crystal, space group, method, atomic volume [A^3/atom]
TmPtCu₃In, No. 160, r²SCAN, 15.8